First-principles data

Within r2SCAN+D3(BJ), a S_{I} center in Au1 I1 (space group Cmcm) (site fraction 1/16) is found to have a lattice constant a of 6.777 Å, a lattice constant b of 6.977 Å, a lattice constant c of 5.601 Å, a mean distance from the doped site to its 2 nearest neighbours of 2.296 Å and a change in volume per atom of -2.435 %.